Simulation summary

Formula  Space group  System  Theory  Remark  Result  lab value
Mn₃Rb₂Te₄  Ibam, No. 72  -  DFT-r2SCAN  -  atomic volume 34 Å^3/atom  -
CaBi2Te4  R-3m  -  r2SCAN+rVV10  -  frequency of the lowest-lying optical mode 27 cm^-1; frequency of the highest optical mode at the Γ point (LO–TO splitting included) 221 cm^-1  -
L12 Ni₃Co  Pm3̄m, No. 221  -  DFT-r2SCAN  -  atomic volume 11 Å^3/atom  -
pucherite (bismuth orthovanadate)  -  -  DFT-HSE06  -  theoretical minimum direct band gap 3.66 eV; theoretical band-gap energy (incl. SOC) 3.43 eV  -
Mg3(BO3)2  Pnnm  (011) surface  DFT-r2SCAN  -  E_surf 0.9 J/m^2  -
In₄Ba₅Te₄S₇  Imm2, No. 44  temperature: 300  DFT-HSE06  -  lattice thermal conductivity along the c axis at 300 K (BTE, HSE06) 0.79 W/mK  -
Bi₂La₄O₉  P1, No. 1  -  r2SCANh  without LO-TO splitting  highest Γ-point phonon frequency 599 cm^-1  -
CdMg₄Se₅  R3m, No. 160  -  DFT-HSE06  -  theoretical band gap 2.7 eV  -
lead bismuth oxyiodide (PbBiO₂I)  Cmcm, No. 63  -  DFT-r2SCAN  -  shear modulus μ 24 GPa; elastic modulus 62 GPa  -
Cd₃Pd₅  I4/mmm, No. 139  (101) facet  r2SCAN+rVV10  -  workfunction 4.4 eV  -
Bi₂RhLi  P3̄m1, No. 164  -  DFT-r2SCAN  -  ΔHf -0.3 eV atom⁻¹  -
Sn₉TiO₂₀  C2/m, No. 12  -  an optimally tuned hybrid (PBE-based)  -  tuned short-range Fock exchange fraction α 23.7 %; WF spread Ω for the orbital used to tune the hybrid 0.94 Å²  -
GaCdSbS  R3m, No. 160  temperature: 300, bands: hse06, carriers: electrons, doping: 18  r2SCAN's bands fitted to HSE06's (without spin-orbit coupling)  -  electronic gap of the bands employed (HSE06 hybrid functional) 0.87 eV  -
BaNi₂As₂O₈  R3̄, No. 148  -  Boltzmann equation in r2SCAN+U  without scattering by spins  r2SCAN+U Boltzmann-transport phonon thermal conductivity anisotropy factor (highest/lowest direction) at T = 300 K 2.51; lattice thermal conductivity along the least conductive direction at 300 K (BTE, r2SCAN+U) 1.85 W/mK; average lattice thermal conductivity at 300 K (r2SCAN+U) 3.70 W/mK  -
V₂CrLi₃O₆  C2/m, No. 12  -  r2SCAN+U  -  shear modulus μ 83 GPa; elastic modulus 206 GPa  -
Ti₃GaN₂  P6₃/mmc, No. 194  -  r2SCAN, at 300 K with vibrations  -  phonon-corrected volume V at 300 K from the r2SCAN meta-GGA 11.88 Å^3/atom  -
tetratin triphosphide (Sn₄P₃)  R3̄m, No. 166  -  anisotropic Eliashberg theory in r2SCAN  -  Tc (anisotropic Eliashberg, r2SCAN) 0.6 K  -
SnInCuSe₄  Imma, No. 74  -  DFT-r2SCAN  -  mass per unit volume 6.01 g/cm³; decomposition energy (negative if stable) 14 meV atom⁻¹; cohesion energy 3.30 eV atom⁻¹  SnInCuSe4 (tetragonal): density 5.58 g/cm³ (calculated from X-ray cell)
SrCu2Si2  I4/mmm  -  DFT-r2SCAN  -  r2SCAN square-wire resistivity ρ (w = 8 nm, T = 300 K, any SOC correction included) 18.5 μΩ cm; τ_Drude (300 K, r2SCAN, SOC-corrected where applicable) 14.3 fs; phonon contribution to the resistivity at 77 K from Ziman's formula with the r2SCAN functional and any spin-orbit coupling (SOC) correction 1.32 μΩ cm; plasma energy ħω_p (r2SCAN) 5.83 eV; temperature coefficient of the phonon-limited resistivity at 300 K (r2SCAN, with any spin-orbit correction) 0.384 % per K; resistivity anisotropy ρ_max/ρ_min (r2SCAN, with any spin-orbit correction) 1.52  -
InTa₃  P4/mmm, No. 123  -  optB86b-vdW  -  ΔHf 0.0 eV atom⁻¹  -
C11b CuHf₂  -  (116) facet  DFT-r2SCAN  -  workfunction 3.5 eV  -
PtFeSbO₆  P3̄1c, No. 163  -  r2SCAN+U  -  atomic volume 11 Å^3/atom  -
Er2GaTe  Cmcm  -  DFT-r2SCAN  -  MFP below which phonons contribute 50% of κ_lat at 300 K (r²SCAN, BTE) 43.4 nm; fractional four-phonon contribution to the inverse lifetime of heat-carrying phonons at 300 K from Boltzmann transport theory at the r2SCAN level 6.9 %  -
H-lanthanum orthoborate  P2₁/m, No. 11  -  DFT-r2SCAN  -  r2SCAN phonon thermal conductivity in the a direction at 300 K from Boltzmann transport theory 2.95 W/mK; lattice thermal cond. κ_latt ∥ b (T = 300 K, r2SCAN, Boltzmann eq.) 2.53 W/mK; lattice contribution to the c-axis thermal conductivity at 300 K from Boltzmann transport theory at the r2SCAN level 1.76 W/mK; MFP below which phonons contribute 50% of κ_lat at 300 K (r²SCAN, BTE) 9.7 nm; isotopically pure average lattice thermal conductivity at 300 K (r2SCAN, BTE) 2.51 W/mK; fractional four-phonon contribution to the inverse lifetime of heat-carrying phonons at 300 K from Boltzmann transport theory at the r2SCAN level 18.4 %  -